r²SCAN shifted to the HSE06 gap gives Cs2B4O5(OH)4·H2O in P-1 a n (λ = 589 nm, E at 49° to a) of 1.53, a refractive index at 589 nm at 30° to the c axis of 1.54 and a n (λ = 589 nm, E at 47° to a) of 1.57.
r²SCAN shifted to the HSE06 gap predicts that Pb$_{2}$CdTeO$_{6}$ in C2/c has a n (λ = 589 nm, E at 3° to a) of 2.29, a b-axis refractive index at 589 nm of 2.30 and a RI at 589 nm (close to the ab-plane normal) of 2.31.
r²SCAN+rVV10 shifted to the HSE06 gap predicts that Na2HgGeBr6 in R3 has a refractive index at 589 nm (E ⊥ c) of 2.13 and an index of refraction for c-polarized light (589 nm) of 1.94.
r²SCAN shifted to the HSE06 gap gives Cs2Cu3SnF12 in R-3m a refractive index at 589 nm (E ⊥ c) of 1.50 and an index of refraction for c-polarized light (589 nm) of 1.44.
r²SCAN shifted to the HSE06 gap gives Rb$_{2}$Na$_{4}$P$_{6}$O$_{18}$·6H$_{2}$O in P-1 a RI at 589 nm (vibration direction 45° from b) of 1.49, a refractive index at 589 nm at 33° to the c axis of 1.51 and a n (λ = 589 nm, E at 41° to a) of 1.52.
r²SCAN+rVV10 shifted to the HSE06 gap gives C38H30Ge2O2Pt in P-1 a refractive index at 589 nm at 12° to the c axis of 1.90, a n (λ = 589 nm, E at 37° to a) of 1.93 and a n (λ = 589 nm, E at 57° to a) of 2.00.
r²SCAN shifted to the HSE06 gap predicts that K$_{3}$PdRh$_{3}$O$_{8}$ in R-3m has a refractive index at 589 nm (E ⊥ c) of 3.44 and an index of refraction for c-polarized light (589 nm) of 2.22.
r²SCAN+rVV10 shifted to the HSE06 gap gives KCuThSeS2 in Cmcm a n (E ∥ a, λ = 589 nm) of 2.55, a b-axis refractive index at 589 nm of 2.28 and an index of refraction for c-polarized light (589 nm) of 2.60.
r²SCAN+rVV10 shifted to the HSE06 gap predicts that K$_{5}$CuAs$_{2}$ in R-3m has a refractive index at 589 nm (E ⊥ c) of 2.65 and an index of refraction for c-polarized light (589 nm) of 3.40.
r²SCAN+rVV10 shifted to the HSE06 gap predicts that C$_{6}$H$_{6}$Au$_{2}$N$_{4}$Sn in C2/c has a b-axis refractive index at 589 nm of 1.86, a n (λ = 589 nm, E at 5° to a) of 1.97 and a RI at 589 nm (close to the ab-plane normal) of 2.10.
r²SCAN+rVV10 shifted to the HSE06 gap gives Rb$_{2}$TiSe$_{3}$ in Cmcm a n (E ∥ a, λ = 589 nm) of 2.41, a b-axis refractive index at 589 nm of 2.56 and an index of refraction for c-polarized light (589 nm) of 2.10.
r²SCAN shifted to the HSE06 gap predicts that Y$_{6}$IrO$_{12}$ in R-3 has a refractive index at 589 nm (E ⊥ c) of 2.42 and an index of refraction for c-polarized light (589 nm) of 2.43.
r²SCAN+rVV10 shifted to the HSE06 gap gives ordered Ga$_{0.5}$Al$_{0.5}$Te in P-6m2 a refractive index at 589 nm (E ⊥ c) of 3.23 and an index of refraction for c-polarized light (589 nm) of 3.10.
r²SCAN shifted to the HSE06 gap gives Cs$_{3}$Cr$_{2}$O$_{8}$H in C2/m a refractive index at 589 nm at 35° to the c axis of 1.83, a b-axis refractive index at 589 nm of 1.91 and a n (λ = 589 nm, E at 13° to a) of 1.95.
r²SCAN shifted to the HSE06 gap gives Rb2Zr6O13 in C2/m a b-axis refractive index at 589 nm of 1.88, a n (E ∥ a, λ = 589 nm) of 1.90 and a RI (λ = 589 nm, ⊥ ab plane) of 1.96.
r²SCAN+U shifted to the HSE06 gap predicts that Y2NiTiO6 in P21/c has a refractive index at 589 nm at 17° to the c axis of 2.15, a n (λ = 589 nm, E at 18° to a) of 2.19 and a b-axis refractive index at 589 nm of 2.20.